Computed values

clean, unfunctionalized surface of amorphous HfO₂, reaction [C6H5N]H* + HfCl4 → [C6H5N]HfCl3* + HCl at a full inhibitor layer of aniline (bound by aniline → C6H6N* + H*; 1.7 per nm²), less one molecule per cell,, 1.19 nm² supercell by r2SCAN+rVV10 (remark: not checked against measurements; from a constrained structure, not a true saddle; one patch of a glass that a learned potential made; the reference layer relaxed to a lower form; the true top may be higher) => ETS relative to the separated reactants -1.22 eV, transition-state energy relative to the adsorbed state 1.87 eV
bare TiN(100), reaction [C2H5S]* + MoCl5 → Cl* + [C2H5S]MoCl4* at a full inhibitor layer of diethyl disulfide (bound by Et2S2 → 2 C2H5S*; 2.8 per nm²), less one molecule per cell,, 1.78 nm² cell, gas at 10 Pa by transition-state theory on rev-vdW-DF2//r2SCAN+rVV10 (remark: not checked against measurements; from a constrained structure, not a true saddle; in the adsorbed product the ligand only bridges to the surface; the adsorbed precursor is ionized, so this holds only at about one per cell; with estimated vibrations) => log10 of net reaction events per site per second at 250 °C, disregarding competing reactions 4.1, log10 of net reaction events per site per second at 400 °C, disregarding competing reactions 4.1, log10 of net reaction events per site per second at 550 °C, disregarding competing reactions 3.4